crystal  space group  case  theory  mean distance to the nearest neighbour [Å]  distance between the film's outermost nuclei [Å]  shortest distance between two atoms [Å]
CoO<sub>4</sub>Sb(110) slab  Imma  t<sub>film</sub> = 6.3 Å  PBEsol  1.885  4.552  1.815